{"formula": "CHf2N2V", "sg": "No. 156", "xc": "DFT-PBEsol", "calculated bandgap energy [eV]": 0.00}
{"formula": "marcasite-type As2Ru", "sg": "No. 58", "case": "+2% biaxial strain in the (001) plane", "xc": "PET-MAD-S 1.6 (machine-learned potential)", "remark": "without LO-TO splitting", "ω_max(Γ) [cm^-1]": 289}